Relaxed structures from a DFT study of these cases:
- an antiparallel bilayer of GeI2 in AbC AcB stacking; sites lettered from the bottom, anions in capitals
- an antiparallel bilayer of GeI2 midway between AbC AcB and AbC BaC stacking; sites lettered from the bottom, anions in capitals
- an antiparallel bilayer of GeI2 in AbC CbA stacking; sites lettered from the bottom, anions in capitals
- an antiparallel bilayer of GeI2 sliding from AbC AcB to AbC BaC stacking; sites lettered from the bottom, anions in capitals
- an antiparallel bilayer of GeI2 with its upper layer shifted 1/6 of the cell's long diagonal from AbC CbA stacking; sites lettered from the bottom, anions in capitals
- an antiparallel bilayer of GeI2 with its upper layer shifted 5/12 of the cell's long diagonal from AbC CbA stacking; sites lettered from the bottom, anions in capitals

They can include metastable forms, forms that only their symmetry keeps from distorting, and reference structures, such as a clean host or a free molecule. Many lattices were held, and may come from another functional.

A free-standing sheet (2 Ge and 4 I atoms), relaxed in r2SCAN+rVV10:
6
Lattice="3.6554 -2.1104 0 3.6554 2.1104 0 0 0 25" pbc="T T F"
I 0 0 6.93
Ge 2.437 0 8.681
I 4.874 0 10.434
I 4.874 0 14.566
Ge 2.437 0 16.319
I 0 0 18.07

A free-standing sheet (2 Ge and 4 I atoms), relaxed in r2SCAN+rVV10 with the layers' lateral shift held:
6
Lattice="3.6554 -2.1104 0 3.6554 2.1104 0 0 0 25" pbc="T T F"
I 7.306 0 7.071
Ge 2.458 0 8.822
I 4.858 0 10.576
I 6.107 0 14.424
Ge 3.638 0 16.178
I 1.221 0 17.929

A free-standing sheet (2 Ge and 4 I atoms), relaxed in r2SCAN+rVV10:
6
Lattice="3.6554 -2.1104 0 3.6554 2.1104 0 0 0 25" pbc="T T F"
I 0 0 7.262
Ge 2.437 0 9.013
I 4.874 0 10.766
I 0 0 14.234
Ge 4.874 0 15.987
I 2.437 0 17.739

A free-standing sheet (2 Ge and 4 I atoms), relaxed in r2SCAN+rVV10 with the layers' lateral shift held:
6
Lattice="3.6554 -2.1104 0 3.6554 2.1104 0 0 0 25" pbc="T T F"
I 0.004 0 7.244
Ge 2.424 0 8.996
I 4.883 0 10.747
I 0.605 0 14.253
Ge 5.486 0 16.004
I 3.047 0 17.756

A free-standing sheet (2 Ge and 4 I atoms), relaxed in r2SCAN+rVV10 with the layers' lateral shift held:
6
Lattice="3.6554 -2.1104 0 3.6554 2.1104 0 0 0 25" pbc="T T F"
I 0.003 0 7.207
Ge 2.43 0 8.959
I 4.877 0 10.711
I 1.222 0 14.289
Ge 6.085 0 16.041
I 3.659 0 17.793

A free-standing sheet (1 Ge and 2 I atoms), relaxed in r2SCAN+rVV10:
3
Lattice="3.6298 -2.1104 0 3.6298 2.1104 0 0 0 18" pbc="T T F"
I 7.254 0 7.241
Ge 2.42 0 9
I 4.846 0 10.759

A free-standing sheet (1 Ge and 2 I atoms), relaxed in r2SCAN+rVV10:
3
Lattice="3.6809 -2.1104 0 3.6809 2.1104 0 0 0 18" pbc="T T F"
I 0.006 0 7.254
Ge 2.454 0 9
I 4.902 0 10.746

A free-standing sheet (2 Ge and 4 I atoms), relaxed in rev-vdW-DF2:
6
Lattice="3.6641 -2.1155 0 3.6641 2.1155 0 0 0 25" pbc="T T F"
I 0 0 6.927
Ge 2.443 0 8.695
I 4.886 0 10.467
I 4.886 0 14.533
Ge 2.443 0 16.305
I 0 0 18.073

A free-standing sheet (2 Ge and 4 I atoms), relaxed in rev-vdW-DF2 with the layers' lateral shift held:
6
Lattice="3.6641 -2.1155 0 3.6641 2.1155 0 0 0 25" pbc="T T F"
I 7.327 0 7.064
Ge 2.458 0 8.833
I 4.871 0 10.605
I 6.12 0 14.395
Ge 3.652 0 16.167
I 1.221 0 17.936

A free-standing sheet (2 Ge and 4 I atoms), relaxed in rev-vdW-DF2:
6
Lattice="3.6641 -2.1155 0 3.6641 2.1155 0 0 0 25" pbc="T T F"
I 0 0 7.272
Ge 2.443 0 9.04
I 4.886 0 10.811
I 0 0 14.188
Ge 4.886 0 15.96
I 2.443 0 17.729

A free-standing sheet (2 Ge and 4 I atoms), relaxed in rev-vdW-DF2 with the layers' lateral shift held:
6
Lattice="3.6641 -2.1155 0 3.6641 2.1155 0 0 0 25" pbc="T T F"
I 0.002 0 7.242
Ge 2.433 0 9.011
I 4.894 0 10.781
I 0.606 0 14.219
Ge 5.499 0 15.989
I 3.055 0 17.758

A free-standing sheet (2 Ge and 4 I atoms), relaxed in rev-vdW-DF2 with the layers' lateral shift held:
6
Lattice="3.6641 -2.1155 0 3.6641 2.1155 0 0 0 25" pbc="T T F"
I 0.002 0 7.204
Ge 2.439 0 8.973
I 4.888 0 10.745
I 1.223 0 14.255
Ge 6.103 0 16.027
I 3.666 0 17.796

A free-standing sheet (1 Ge and 2 I atoms), relaxed in rev-vdW-DF2:
3
Lattice="3.6385 -2.1155 0 3.6385 2.1155 0 0 0 18" pbc="T T F"
I 7.271 0 7.224
Ge 2.426 0 9
I 4.857 0 10.776

A free-standing sheet (1 Ge and 2 I atoms), relaxed in rev-vdW-DF2:
3
Lattice="3.6898 -2.1155 0 3.6898 2.1155 0 0 0 18" pbc="T T F"
I 0.006 0 7.237
Ge 2.46 0 9
I 4.914 0 10.763

A free-standing sheet (2 Ge and 4 I atoms), relaxed in optB86b-vdW:
6
Lattice="3.6504 -2.1076 0 3.6504 2.1076 0 0 0 25" pbc="T T F"
I 0 0 6.933
Ge 2.434 0 8.702
I 4.867 0 10.475
I 4.867 0 14.525
Ge 2.434 0 16.298
I 0 0 18.067

A free-standing sheet (2 Ge and 4 I atoms), relaxed in optB86b-vdW with the layers' lateral shift held:
6
Lattice="3.6504 -2.1076 0 3.6504 2.1076 0 0 0 25" pbc="T T F"
I -0.001 0 7.065
Ge 2.448 0 8.835
I 4.853 0 10.609
I 6.097 0 14.391
Ge 3.638 0 16.165
I 1.216 0 17.935

A free-standing sheet (2 Ge and 4 I atoms), relaxed in optB86b-vdW:
6
Lattice="3.6504 -2.1076 0 3.6504 2.1076 0 0 0 25" pbc="T T F"
I 0 0 7.27
Ge 2.434 0 9.04
I 4.867 0 10.812
I 0 0 14.187
Ge 4.867 0 15.96
I 2.434 0 17.73

A free-standing sheet (2 Ge and 4 I atoms), relaxed in optB86b-vdW with the layers' lateral shift held:
6
Lattice="3.6504 -2.1076 0 3.6504 2.1076 0 0 0 25" pbc="T T F"
I 0.001 0 7.239
Ge 2.425 0 9.009
I 4.875 0 10.781
I 0.604 0 14.219
Ge 5.478 0 15.99
I 3.044 0 17.761

A free-standing sheet (2 Ge and 4 I atoms), relaxed in optB86b-vdW with the layers' lateral shift held:
6
Lattice="3.6504 -2.1076 0 3.6504 2.1076 0 0 0 25" pbc="T T F"
I 0.001 0 7.204
Ge 2.431 0 8.973
I 4.869 0 10.746
I 1.218 0 14.254
Ge 6.082 0 16.027
I 3.652 0 17.796

A free-standing sheet (1 Ge and 2 I atoms), relaxed in optB86b-vdW:
3
Lattice="3.6249 -2.1076 0 3.6249 2.1076 0 0 0 18" pbc="T T F"
I 7.244 0 7.223
Ge 2.417 0 9
I 4.839 0 10.777

A free-standing sheet (1 Ge and 2 I atoms), relaxed in optB86b-vdW:
3
Lattice="3.676 -2.1076 0 3.676 2.1076 0 0 0 18" pbc="T T F"
I 0.006 0 7.236
Ge 2.451 0 9
I 4.895 0 10.764

A free-standing sheet (2 Ge and 4 I atoms), relaxed in LDA:
6
Lattice="3.5825 -2.0684 0 3.5825 2.0684 0 0 0 25" pbc="T T F"
I 0 0 7.065
Ge 2.388 0 8.793
I 4.777 0 10.527
I 4.777 0 14.473
Ge 2.388 0 16.207
I 0 0 17.935

A free-standing sheet (2 Ge and 4 I atoms), relaxed in LDA with the layers' lateral shift held:
6
Lattice="3.5825 -2.0684 0 3.5825 2.0684 0 0 0 25" pbc="T T F"
I -0.001 0 7.202
Ge 2.398 0 8.93
I 4.768 0 10.664
I 5.979 0 14.335
Ge 3.575 0 16.07
I 1.194 0 17.799

A free-standing sheet (2 Ge and 4 I atoms), relaxed in LDA:
6
Lattice="3.5825 -2.0684 0 3.5825 2.0684 0 0 0 25" pbc="T T F"
I 0 0 7.424
Ge 2.388 0 9.154
I 4.777 0 10.888
I 0 0 14.111
Ge 4.777 0 15.846
I 2.388 0 17.576

A free-standing sheet (2 Ge and 4 I atoms), relaxed in LDA with the layers' lateral shift held:
6
Lattice="3.5825 -2.0684 0 3.5825 2.0684 0 0 0 25" pbc="T T F"
I 0.002 0 7.382
Ge 2.38 0 9.111
I 4.784 0 10.847
I 0.594 0 14.153
Ge 5.375 0 15.888
I 2.987 0 17.618

A free-standing sheet (2 Ge and 4 I atoms), relaxed in LDA with the layers' lateral shift held:
6
Lattice="3.5825 -2.0684 0 3.5825 2.0684 0 0 0 25" pbc="T T F"
I 0.001 0 7.355
Ge 2.386 0 9.084
I 4.778 0 10.819
I 1.195 0 14.181
Ge 5.968 0 15.916
I 3.584 0 17.645

A free-standing sheet (1 Ge and 2 I atoms), relaxed in LDA:
3
Lattice="3.5574 -2.0684 0 3.5574 2.0684 0 0 0 18" pbc="T T F"
I 7.109 0 7.264
Ge 2.372 0 9
I 4.749 0 10.736

A free-standing sheet (1 Ge and 2 I atoms), relaxed in LDA:
3
Lattice="3.6076 -2.0684 0 3.6076 2.0684 0 0 0 18" pbc="T T F"
I 0.006 0 7.277
Ge 2.405 0 9
I 4.804 0 10.723

A free-standing sheet (2 Ge and 4 I atoms), relaxed in r2SCAN+rVV10 with the layers' lateral shift held:
6
Lattice="3.6554 -2.1104 0 3.6554 2.1104 0 0 0 25" pbc="T T F"
I 3.658 -2.107 7.15
Ge 2.432 -0.017 8.902
I 4.876 0.014 10.653
I 1.221 0.514 14.347
Ge 6.087 0.545 16.098
I 3.658 0.524 17.85
